Computed values

When the Ni interstitial in zinc-blende AlP is calculated with r2SCAN with HSE06 band edges (remark: a lower state may be missing; less sure for a partly filled d or f shell), the E(0/+1) - E<sub>VBM</sub> is 0.75 eV and the E<sub>CBM</sub> - E(0/+1) is 1.53 eV.
We ran r2SCAN+rVV10//rev-vdW-DF2 on surface-bound SiH<sub>2</sub>Br<sub>2</sub> on silicon-terminated tetragonal MoSi<sub>2</sub>(112) (remark: the same calculation in rev-vdW-DF2 missed its lab check on binding energies) and found that its Gibbs free energy change on adsorption (harmonic) at 200 °C and 10 Pa is 0.75 eV, its Gibbs free energy change on adsorption (harmonic) at 300 °C and 10 Pa is 1.00 eV and its Gibbs free energy change on adsorption (harmonic) at 400 °C and 10 Pa is 1.24 eV.
When the electron-induced loss of a singly charged fluorine cation from gas-phase CHF<sub>2</sub>CH<sub>2</sub> leaving neutral C<sub>2</sub>H<sub>3</sub>F and 2 free electrons (parent molecule: 2,2-difluoroethyl radical) is calculated with B2GP-PLYP-D3(BJ)//ωB97X-D3(BJ) (remark: not checked against measurements), the thermodynamic energy threshold E<sub>thr</sub> at 0 K is 19.62 eV.
We ran r2SCAN+rVV10 on a Pca21 Hf<sub>0.5</sub>Zr<sub>0.5</sub>O<sub>2</sub>(001) capacitor with LaO-terminated LaNiO<sub>3</sub>(001) electrodes under short-circuit boundary conditions (8 cation planes thick, ordered alloy, cubic perovskite LaNiO3 strained to fit the film, abrupt single-domain model, polarization counted from cubic fluorite) (remark: the same calculation in HSE06 missed its lab check; the electrode is strained by up to 6.2%; an electrode reconstructed) and found that its Φ<sub>n</sub> (P pointing away from the interface) is 2.93 eV, its electron Schottky barrier height with polarization pointing toward the interface is 2.61 eV, its hole barrier height for polarization directed away from the interface is 1.64 eV and its hole Schottky barrier height with polarization pointing toward the interface is 1.97 eV.